First-principles data

Task: estimate the r²SCAN+SOC result for the (110) facet of Sc5SnBi4 in I4/m, tetragonal (19.8 Å thick) (remark: doubtful: it includes the strain energy of another functional's geometry).
Answer: surface energy 0.80 J/m2